Calculated properties

Formula, Symmetry, Case, Functional, Remark, Result
HF adsorbed on δ-Ni₂Si(100) (b < a < c setting) with Ni termination, -, -, rev-vdW-DF2, this method missed its lab check, E_ads (negative if bound) -0.29 eV
zinc telluride, "F4̄3m, no. 216", Sn-for-Zn substitution (Sn_Zn), DD-RSH-CAM, a charge may not be stable, ZPL position for electron capture by a center of charge +1 1.67 eV; lattice relaxation energy for electron capture by the +1 charge state 0.65 eV; luminescence band maximum for radiative capture of an electron by the defect with charge +1 1.02 eV; FWHM at 300 K of the luminescence from electron capture by a centre of charge +1 0.44 eV
gas-phase abstraction Ru(cymene)(tmm) + H → Ru(cyclo[C(CH(CH3)2)CHCHC(CH2)CHCH])(tmm) + H2, -, "cymene: p-cymene, tmm: trimethylenemethane", r²SCAN-D4//ωB97X-D3(BJ), the same calculation in ωB97M-V missed its lab check on activation energies, ΔH‡(298 K) relative to separated reactants on the doublet surface -9.3 kJ mol⁻¹
gas-phase protolysis Pt(CH3)2(cod) + HCl → Pt(CH3)(cod)Cl + CH4, -, "cod: 1,5-cyclooctadiene", transition-state theory with Eckart tunneling on ωB97M-V//ωB97X-D3(BJ), this method missed its lab check on rates, log10 of the reaction efficiency k/k_coll at 100 °C in the high-pressure limit -10.8; log10 of the reaction efficiency k/k_coll at 200 °C in the high-pressure limit -9.5; log10 of the reaction efficiency k/k_coll at 300 °C in the high-pressure limit -8.6; log10 of the reaction efficiency k/k_coll at 400 °C in the high-pressure limit -8.0
the reaction AlCl3F* → AlCl3* + F* on Al-terminated RuAl(100), -, -, harmonic transition-state theory on optB88-vdW//rev-vdW-DF2, the same calculation in rev-vdW-DF2 missed its lab check on barriers, log10 k_fwd (s⁻¹) at 200 °C 6.5; log10 k_fwd (s⁻¹) at 300 °C 7.7; log10 k_fwd (s⁻¹) at 400 °C 8.6; log10 of the backward rate constant in site⁻¹ s⁻¹ at 300 °C and unit coverages 9.6
"F2 adsorbed on Si(100)-(2×1), with one Cl on each dimer atom", -, "coverage 0.85 per nm², reacted: split into 2 × F (on Si), 1 F-F bond opened", HSE06-D3//r²SCAN+rVV10, not checked against measurements; other products may be lower, "adsorption energy with surface reaction, referenced to the gas-phase molecule (exothermic negative) -6.70 eV"
short-circuited Ru(0001)/Hf₀.₅Zr₀.₅O₂(001)/Ru(0001) capacitor with a monoclinic (P21/c) film, -, "8 cation planes thick, ordered alloy, clamped to the polar phase's lattice, twofold axis a along the polar phase's long axis, hcp Ru strained to fit the film, abrupt single-domain model", RPBE on r²SCAN+rVV10 geometries, not checked against measurements; the electrode is strained by up to 5.9%, absolute value of the out-of-plane field Ez in the film 0.0 MV/cm
"4H-SiC:Al (P63mc, 0.781% of Si sites, [Al] = 3.8×10²⁰ cm⁻³)", -, "periodic neutral impurity centers of 3m symmetry, hexagonal site with a first shell of 4 C, pristine r2SCAN lattice vectors, non-SOC calculation", LAK on r²SCAN geometries, "the same calculation in HSE06 missed its lab check; another form is close in energy, and other methods may prefer it", calculated Eg(charged) − Eg(neutral) for the undoped host with as many holes in jellium 0.010 eV; optical effective mass of the undoped host with the same number of holes in a jellium background 1.17 mₑ; unscreened plasma energy of the pristine host with as many holes and a uniform compensating background charge 0.666 eV